When Mn at the symmetric Σ11 (113)[1-10] tilt GB in face-centered cubic Cu (substitutional (Cu replaced), solute loading 1.18 atoms per nm²) is calculated with DFT (LDA), the moment on the Mn solute atom is 3.53 μ_B.

When Mn at the Σ3 (111)[1-10] symmetric tilt grain boundary in bcc Mo (substituting for Mo, 5.82 solute atoms per nm²) is calculated with DFT (LDA) (remark: the functionals differ on the solute's moment), the moment on the Mn solute atom is 0.00 μ_B.

We ran DFT (LDA) on Mn substituting for Al at the Σ3 (111)[1-10] symmetric tilt grain boundary in CsCl-type RuAl (solute coverage of 6.49 nm⁻²) (remark: the solute's site lies off the boundary plane) and found that its moment on the Mn solute atom is 2.54 μ_B.

We ran DFT-PBEsol on Mn substituting for Al at the Σ3 (112)[1-10] symmetric tilt grain boundary in CsCl-type NiAl (solute coverage of 4.98 nm⁻²) and found that its moment on the Mn solute atom is 3.12 μ_B.

When manganese at a Σ5 coincidence-site-lattice symmetric tilt boundary in fcc Ir, (210) plane and [001] tilt axis (substitutional (Ir replaced), solute loading 6.05 atoms per nm²) is calculated with DFT-PBEsol, the moment on the Mn solute atom is 3.63 μ_B.